DFT results

crystal  case  functional  remark  shift in the O K-edge absorption threshold with respect to the same atom without the defect [eV]  O K-edge absorption centroid shift relative to the same atom without the defect [eV]
amorphous InGaZnO4 quenched at 270 K/ps  O atom (neighbours Zn at 1.92 Å (which has 4 O), Zn at 2.08 Å (4 O), In at 2.16 Å (5 O), In at 2.28 Å (5 O); 3.24 Å from the defect) at an O vacancy (charge +2; the missing O was bonded to 1 In, 1 Ga and 1 Zn; nearest metals In at 2.6 Å, Zn at 2.7 Å, Zn at 2.8 Å, Ga at 2.9 Å and In at 3.1 Å)  r2SCAN with a full core hole  such values missed their lab check; a learned potential made the glass; includes a lasting rearrangement of the glass  0.39  -0.11